DFT results

PBEsol predicts that the (10-10) surface of BaPt3 (space group R-3m) (5.2 Å film) has a surface energy σ of 1.40 J m-2.